When a free-standing 0.65 nm thick (0001) film of Os in P63/mmc (3 atomic layers, with 7.7 Cl atoms/nm² adsorbed in an ordered layer on the top face) is calculated with r2SCAN, the height of Cl above the film's highest atom is 2.08 Å and the shortest distance from adsorbed Cl to Os is 2.39 Å.